Mn grain-boundary diffusion in fcc Cu along the Σ5 (210)[001] symmetric tilt boundary was studied in r²SCAN (remark: this method missed its lab check), where its diffusion barrier of the Mn_CuV_Cu pair along [001] equals 1.00 eV, its diffusion barrier of the Mn_CuV_Cu pair along [1-20] equals 1.00 eV, its activation energy for migration of the Mn interstitial or interstitialcy along [001] equals 1.15 eV and its activation energy for migration of the Mn interstitial or interstitialcy along [1-20] equals 1.32 eV.